{"compound": "isolated Sc⁰–As⁰ atom pair", "system": "energies in the center-of-mass system, collision at zero impact parameter, lowest state found", "method": "scalar-relativistic MP2", "remark": "not checked against measurements", "turning-point distance for a collision energy of 3000 eV [Å]": 0.3681}
{"compound": "amorphous In-Zn oxide (In:Zn = 1:2)", "system": "Zn atom (neighbours O at 1.85, 1.88 and 1.95 Å; nearest metal Zn at 2.90 Å; 2.43 Å from the defect) at an O vacancy (charge +2; the missing O was bonded to 2 In and 2 Zn; nearest metals In at 2.2 Å, Zn at 2.3 Å, Zn at 2.4 Å, In at 2.6 Å and Zn at 3.4 Å)", "method": "HSE06 ΔSCF on r2SCAN geometries", "remark": "not checked against measurements; a learned potential made the glass; includes a lasting rearrangement of the glass; without the cell's charged background, about 0.2 eV higher per unit of positive charge", "ΔBE(Zn 2p) relative to the Zn mean in the defect-free film [eV]": 1.16}
{"compound": "amorphous InGaZnO4 cooled from the melt at 270 K/ps", "system": "O atom (bonded to 1 Ga and 2 Zn at 1.79 to 1.95 Å), no defects, quench #7", "method": "r²SCAN", "remark": "such values missed their lab check; a learned potential made the glass", "C_Q(¹⁷O) [MHz]": 5.19, "ηQ": 0.63}
{"compound": "amorphous Ga-Zn oxide (Ga:Zn = 1:2)", "system": "O vacancy (charge +1; the missing O was bonded to 4 Zn; nearest metals Zn at 1.7 Å, Zn at 1.7 Å, Zn at 2.2 Å, Zn at 3.2 Å and Zn at 3.3 Å)", "method": "HSE06", "remark": "not checked against measurements; a learned potential made the glass; the structure isn't a minimum in HSE06", "relative energy referenced to the average of the two adjacent charge states (if positive, not stable at any Fermi level) [eV]": 0.60}
{"compound": "reaction Mo((CH3)3CN)2(HN(CH3)2)(NH2)* → Mo((CH3)3CN)2(NH2)* + HN(CH3)2* on Mo/N-terminated β-Mo2N(001)", "method": "optB88-vdW//rev-vdW-DF2", "remark": "the same calculation in rev-vdW-DF2 missed its lab check; the program warned about an electronic state; the barrier may be too low, as DFT didn't follow the whole path", "barrier height from the adsorbed reactant to the transition state [eV]": 0.30}
{"compound": "amorphous In-Ga-Zn-O (In:Ga:Zn = 5:1:6)", "system": "O atom (bonded to 2 In, 1 Ga and 1 Zn; 2.19 Å from the defect) at interstitial H (charge +1; as a hydroxyl; nearest metals Zn at 2.3 Å, In at 2.4 Å, In at 2.5 Å, Zn at 2.6 Å and In at 3.0 Å)", "method": "r²SCAN", "remark": "not checked against measurements; a learned potential made the glass; without the cell's charged background, about 0.2 eV higher per unit of positive charge; with the core hole its sign may differ", "O 1s XPS binding energy shift (initial-state approximation) referenced to the mean of all O sites in the defect-free film [eV]": 0.31, "initial-state ΔBE(O 1s) vs. the same atom without the defect [eV]": 0.07}
{"compound": "splitting of adsorbed NH2 into adsorbed NH and one hydrogen adatom on the nitrogen-terminated (10-11) plane of epsilon-phase TaN", "method": "RPBE//rev-vdW-DF2", "barrier height from the adsorbed reactant to the transition state [eV]": 1.10}
{"compound": "isolated system of two neutral cobalt atoms", "system": "most stable electronic state found, E = 0 for the dissociated atoms", "method": "scalar-relativistic r2SCAN", "remark": "not checked against measurements; r2SCAN's free Co atom has a configuration that isn't the lowest in CCSD(T)", "energy relative to the separated atoms at R = 0.8 Å [eV]": 184.9, "energy relative to the separated atoms at R = 0.9 Å [eV]": 108.0, "energy relative to the separated atoms at R = 1 Å [eV]": 63.42, "energy relative to the separated atoms at R = 1.1 Å [eV]": 36.62, "energy relative to the separated atoms at R = 1.2 Å [eV]": 21.01, "energy relative to the separated atoms at R = 1.3 Å [eV]": 11.67}
{"compound": "wurtzite-type Al0.67Sc0.33N with lanthanum substituted on 2.08% of the cation sites", "system": "fully relaxed, single Al31Sc16LaN48 SQS, single domain", "method": "LDA", "remark": "not checked against measurements", "e33 piezoelectric coefficient [C/m2]": 2.80, "e31 piezoelectric coefficient [C/m2]": -0.77, "e15 piezoelectric coefficient [C/m2]": -0.33, "piezoelectric modulus e31,f of a laterally clamped film [C/m2]": -2.79}
{"compound": "sphalerite-structure AlN:In (50 at.% of cations)", "system": "zero stress, one Al24In24N48 special quasirandom structure (SQS)", "method": "r²SCAN", "remark": "not checked against measurements", "E − Ewz [meV per formula unit]": 16.6}
{"compound": "bare TiN(100)", "system": "reaction [C5H7O2]* + RuCp2 → C5H5* + [C5H7O2]Ru(C5H5)* (RuCp2 = bis(cyclopentadienyl)ruthenium) at a full inhibitor layer of acetylacetone (enol) (bound by Hacac → C5H7O2* + ½ H2; 3.4 per nm²), 1.78 nm² cell", "method": "rev-vdW-DF2//r2SCAN+rVV10", "remark": "not checked against measurements; from a constrained structure, not a true saddle", "transition-state level, with the zero of energy at the separated reactants [eV]": 5.67, "activation barrier relative to the adsorbed state [eV]": 6.18}
{"compound": "product complex of the gas-phase protolysis ScCp3 + HI → ScCp2I + CpH", "system": "calculated as a singlet", "method": "ωB97X-D3(BJ)", "relative entropy at 298 K and 1 bar (vs. separated reactants) [J/(mol K)]": -125.0, "Σq_Hirshfeld (atoms of reactant 1) [e]": 0.24}
{"compound": "charge-compensated Gd/Ge co-doped polar orthorhombic ZrO2 (Pca2_1) with Gd on 6.25% and Ge on 3.12% of cation sites and vacancies on 1.56% of O sites", "system": "zero external stress, single Zr29Gd2GeO63 SQS cell, concerted ferroelectric switching via tetragonal geometry", "method": "r2SCAN+rVV10", "remark": "not checked against measurements; probably an upper bound", "polarization switching barrier [meV per formula unit]": 29.5}
{"compound": "amorphous In-Ga-Zn-O (In:Ga:Zn = 4:2:3)", "system": "Zn atom (bonded to 4 O; 2.66 Å from the defect) at an O vacancy holding one H (charge -1; as H on metal; the missing O was bonded to 2 In and 1 Ga; nearest metals Ga at 1.7 Å, In at 2.1 Å, Zn at 2.7 Å, In at 3.4 Å and Zn at 3.5 Å)", "method": "r²SCAN", "remark": "such values missed their lab check; a learned potential made the glass; it may ionize in a larger cell; metals trap two of the electrons, and in HSE06 such forms are almost never as stable as charge +1; includes a lasting rearrangement of the glass", "⁶⁷Zn NMR quadrupolar coupling parameter C_Q [MHz]": 23.7, "ηQ": 0.63}
{"compound": "aqueous hydrolysis of the silicon model compound Si(OH)3-SiH3 at the Si-Si bond", "system": "in neat water with 6 additional explicit waters, associative route", "method": "B3LYP-D4/C-PCM", "remark": "this method missed its lab check", "free energy difference at 25 °C between the two points that fix the ωB97M-V barrier (upper minus lower) [kJ/mol]": 95.8}
{"compound": "aqueous reaction in which NH3 breaks the Ge-Ge bond of the Ge model cluster GeH2(GeH3)-GeH3", "system": "extra explicit H2O: 3, etchant: 1 mol/L, pathway: direct, no adduct", "method": "LC-ωPBE-D3(BJ)/SMD//B3LYP-D4", "remark": "this method missed its lab check; no saddle was found, so a constrained structure stands in for it; in ωB97M-V/SMD it lies below a neighboring minimum, so is no barrier from that side", "TS1 Gibbs energy minus the sum of the isolated reactant Gibbs energies (Ge-N formation, Ge-Ge scission, T = 25 °C) [kJ/mol]": 147.6}